Calculated properties

HSE06-D3//r2SCAN+rVV10 run on amorphous SiO2 bearing 4.1 OH per nm², with adsorbed H2O2, adsorbed as the whole molecule, 0.69 per square nanometre (remark: the same calculation in r2SCAN+rVV10 missed its lab check; one small patch, and a learned potential made the glass; the surface is metastable, as it has a lower form) finished: adsorption energy (negative if bound) = -0.73 eV